Computed values

Task: estimate the DFT-HSE06 result for Sc₂InAlN₄ [P4mm].
Answer: volume 11.0 Å³/atom

Q: What does WC give for MgSnO₃ [Cmcm]?
A: The volume is 11.2 Å³/atom.

Task: estimate the DFT-PBEsol result for Sn₅S₂Se₃ [I4/mmm].
Answer: volume 25.2 Å³/atom

Task: estimate the r2SCAN+rVV10 result for Rb2K2Ag2AsP [Pm].
Answer: volume 29.7 Å³/atom

Q: What does PET-MAD-S 1.6 (machine-learned potential) give for CuZn₂AlS₄ [I4̄2m]?
A: The volume is 19.0 Å³/atom.

Q: What does DFT-r2SCAN give for V3W2 [Fmmm]?
A: The volume is 14.2 Å³/atom.

Task: estimate the rVV10 result for SnTeSe₄ [C2/m].
Answer: volume 27.6 Å³/atom

Task: estimate the HISS result for Zn₂SnTe₂Se₂ [P2] (external pressure of 2 GPa).
Answer: volume 27.4 Å³/atom

Q: What does TM give for Ti₂WNi [Fm3̄m]?
A: The volume is 14.5 Å³/atom.

Q: What does PET-OMat-S (machine-learned potential) give for Y₂InN [P6₃/mmc]?
A: The volume is 21.2 Å³/atom.

Q: What does MACE-MPA-0 (machine-learned potential) give for Cu₂FeI₄ [I4̄2m]?
A: The volume is 32.8 Å³/atom.

Q: What does MS-PBEl give for Sr3Ga2SnGe [Imm2]?
A: The volume is 29.9 Å³/atom.

Q: What does optPBE-vdW give for Ti₃SeS₅ [R3]?
A: The volume is 20.5 Å³/atom.

Task: estimate the DFT-r2SCAN result for Lu₂TiCo₃ [P2/m] (remark: doubtful).
Answer: volume 16.1 Å³/atom

Q: What does DFT-r2SCAN give for In₂Al₅As₇ [R3m]?
A: The volume is 24.4 Å³/atom.

Task: estimate the MACE-MPA-0 (machine-learned potential) result for Ta₄AlC₂As [P6̄m2].
Answer: volume 14.3 Å³/atom

Q: What does SevenNet-l3i5 (machine-learned potential) give for L21 CrCo₂In?
A: The volume is 13.3 Å³/atom.

Q: What does DFT-r2SCAN give for Ti₂PdN [R3m]?
A: The volume is 12.7 Å³/atom.

Task: estimate the PET-OMAD-S (machine-learned potential) result for Cd3Pt4In [I4/mmm].
Answer: volume 16.8 Å³/atom

Task: estimate the PET-OMat-S (machine-learned potential) result for infinite-layer CaCuO₂ ((110) plane strained biaxially by +1.6%).
Answer: volume 12.3 Å³/atom

Task: estimate the DFT-PBEsol result for HfSn₅Se₁₂ [C2].
Answer: volume 33.0 Å³/atom

Q: What does DFT-PBEsol give for GeB2Se4 [I422]?
A: The volume is 19.1 Å³/atom.

Task: estimate the HSE12s result for Zr₂NbCN [C2].
Answer: volume 13.9 Å³/atom

Task: estimate the DFT (LDA) result for MgPd₅ [Cmmm].
Answer: volume 14.3 Å³/atom

Q: What does DFT-PBEsol give for InAl₃P₃Sb [Pmm2] ((001) plane strained biaxially by +3%)?
A: The volume is 24.2 Å³/atom.

Q: What does DFT (LDA) give for Zr₂PtAl₃ [Cmmm]?
A: The volume is 16.9 Å³/atom.

Q: What does BEEF-vdW give for NbPd₂Pt [I4/mmm]?
A: The volume is 16.0 Å³/atom.

Q: What does DFT-r2SCAN give for τ-MnAl (-1% axial strain in the [100] direction)?
A: The volume is 13.4 Å³/atom.

Q: What does DFT-HSE06 give for NaLi₂BiI₆ [R3]?
A: The volume is 36.1 Å³/atom.

Task: estimate the DFT-HSE06 result for Y2InGaN4 [Amm2].
Answer: volume 15.7 Å³/atom

Q: What does PET-MAD-S 1.6 (machine-learned potential) give for MgCd₄Te₅ [R3m] (+1.5% axial strain in the [11̄00] direction)?
A: The volume is 35.0 Å³/atom.

Task: estimate the HISS result for Nb3B2 [P4/mbm].
Answer: volume 12.5 Å³/atom